Computed values

Compound, Symmetry, Theory, Average distance between Ag and its 8 nearest neighbours [Å]
AgAuPb₈, C222, DFT-PBEsol, 2.975